We ran DFT-PBEsol on a P_N center (site 1 of 5) in triclinic Ti2Nb4CN5 (space group P1) (sublattice concentration 1/15) and found that its substitution energy E_sub is 2.94 eV.
We ran DFT (r2SCAN) on W substituting for Pt in A15 Nb3Pt (space group Pm-3n) (1 in 8) and found that its substitution energy E_sub is 1.13 eV.
We ran DFT-PBEsol on a Ge_Bi center in tetragonal MgAgBi (space group P4/nmm) (sublattice concentration 1/8) and found that its substitution energy E_sub is 0.18 eV.
We ran hybrid DFT (HSE06) on an Au_Pt center (next to 6 Y) in cubic Y6Pt13Ga4 (space group Im-3m) (sublattice concentration 1/26) and found that its substitution energy E_sub is 1.29 eV.
We ran DFT (r2SCAN) on an Y_Ca center in sodalite-type tetracalcium trialuminate (sublattice concentration 1/8) and found that its substitution energy E_sub is 0.88 eV.
We ran DFT-PBEsol on Al substituting for Ni (12-fold site) in TiNi12 (space group I4/mmm) (1 in 24) and found that its substitution energy E_sub is -1.57 eV.
We ran MS0 on a Cd_Bi center (site 3 of 4) in triclinic Bi4Sb2S2Te7 (space group P1) (sublattice concentration 1/8) (remark: doubtful: it includes the strain energy of another functional's geometry) and found that its substitution energy E_sub is 0.02 eV.
When a Sn_Sb center (next to 4 In) in orthorhombic In3Ga3As4Sb2 (space group Pmm2) (sublattice concentration 1/4) is calculated with r2SCAN+D3(BJ) (remark: doubtful), the substitution energy E_sub is 0.66 eV.
We ran DFT-PBEsol on a Ga_Sb center in tetragonal NbSiSb (space group P4/nmm) (sublattice concentration 1/8) and found that its substitution energy E_sub is 0.15 eV.
We ran PET-OMAD-S (machine-learned potential) on Al substituting for Cd (site 1 of 5) in Cd5ZnSe6 (space group P1) (1 in 10) and found that its substitution energy E_sub is -0.10 eV.
When a P_Se center (site 2 of 2) in orthorhombic Pb8SSe6Te (space group Cmmm) (sublattice concentration 1/12) is calculated with hybrid DFT (HSE06), the substitution energy E_sub is 2.14 eV.
We ran DFT-PBEsol on a Sn_In center in tetragonal La3In4Ge (space group I4/mcm) (sublattice concentration 1/16) and found that its substitution energy E_sub is -0.57 eV.
We ran DFT-PBEsol on Bi substituting for Ge (site 3 of 3) in SnGe3SeTe3 (space group Cm) (1 in 18) (remark: doubtful) and found that its substitution energy E_sub is 0.25 eV.
When a Nb_Ti center in rhombohedral Ti3Ag3S8 (space group R-3m) (sublattice concentration 1/6) is calculated with hybrid DFT (HSE06), the substitution energy E_sub is 0.83 eV.
When a Nb_W center in monoclinic Ta2W (space group C2/m) (sublattice concentration 1/12) is calculated with hybrid DFT (HSE06), the substitution energy E_sub is 0.22 eV.
We ran AM05 on a Co_Pt center in hexagonal Pt2B (space group P6_3/mmc) (sublattice concentration 1/16) (remark: doubtful: it includes the strain energy of another functional's geometry) and found that its substitution energy E_sub is 0.63 eV.